Calculated properties

crystal  symmetry  case  functional  remark  formation energy per atom [eV/atom]
tetragonal Ti4MoC4  I4/m  -  PET-OMAD-S (machine-learned potential)  -  -0.8
orthorhombic PbClBr  Pnma  -  PBEsol  -  -1.1
tetragonal ordered LaSe0.8S0.2  I4/mmm  -  HSE06  doubtful: it includes the strain energy of another functional's geometry  -2.2
monoclinic ordered Hg0.5Zn0.5Se  Cm  -  HSE06  -  -0.6
monoclinic ZrTiTa3Si4  P2_1  -  MACE-MPA-0 (machine-learned potential)  -  -0.7
MgYSc4  P4/mmm  -  PBEsol  -  0.0
orthorhombic cobalt monoboride  Pnma  -  PBEsol  -  -0.5
rhombohedral ordered Sn1.5Si0.5S3  R3  -  rev-vdW-DF2  -  -0.5
HfTa5Mo4  P4/mmm  -  r2SCAN+rVV10  -  -0.1
Sc4AgZn5  P4/mmm  -  PBEsol  -  -0.3
HgSnBi2  R-3m  -  r2SCAN+rVV10  doubtful: it includes the strain energy of another functional's geometry  0.1
NbVS5  P21/m  sheet, 1 layer  HSE06+D3(BJ)  doubtful: it includes the strain energy of another functional's geometry  -1.0
monoclinic ordered Ga0.5Al0.5Cl2  P2_1/c  -  vdW-DF3-opt2  doubtful: it includes the strain energy of another functional's geometry  -1.5
rhombohedral Y2PtTe  R3m  -  r2SCAN+SOC  doubtful: it includes the strain energy of another functional's geometry  -1.4
MgAg2GeS4  Pmn21  -  MACE-MPA-0 (machine-learned potential)  -  -0.5
triclinic ordered Hf0.5Ti0.5TaPtS6  P1  -  PET-OMat-S (machine-learned potential)  doubtful: it includes the strain energy of another functional's geometry  -0.9
Rh6Al2B  Fm-3m  -  r2SCAN  -  -0.6
Cu2GeTeSe2  Cmc21  -  AM05  doubtful: it includes the strain energy of another functional's geometry  -0.1
MgCd2STe2  P3m1  -  HSE06  -  -0.8
tetragonal RuCo2GeSi2  P4mm  -  HSE06  doubtful: it includes the strain energy of another functional's geometry  -0.3
tetragonal LaRhGa4Si2  P4/mmm  -  rev-vdW-DF2  doubtful: it includes the strain energy of another functional's geometry  -0.5
orthorhombic Au9Cu2Ag  Cmmm  -  PET-OMat-S (machine-learned potential)  -  0.0
hexagonal HfAuIn  P-6m2  -  r2SCAN+rVV10  -  -0.4
cubic MgAuSb  F-43m  -  PBEsol  -  -0.4
orthorhombic ordered Pb2MgGeSe0.5S3.5  Fmm2  -  PBEsol  -  -0.7
orthorhombic TiPdP  Pnma  -  HSE06  doubtful: it includes the strain energy of another functional's geometry  -1.1
tetragonal LaRuNAs  P4/nmm  -  HSE06  doubtful: it includes the strain energy of another functional's geometry  -1.0
ScBi2InO6  R3  -  LAK  doubtful: it includes the strain energy of another functional's geometry  -2.1
TiSnPtSe6  P312  -  LDA  doubtful: it includes the strain energy of another functional's geometry  -0.5
tetragonal Sr2Cu  I4/mmm  -  r2SCAN  -  0.1
tetragonal ZrTiPd  I4mm  -  PBEsol  -  -0.5
orthorhombic sodium tetrathiophosphate  Pmn2_1  -  LDA  doubtful: it includes the strain energy of another functional's geometry  -0.9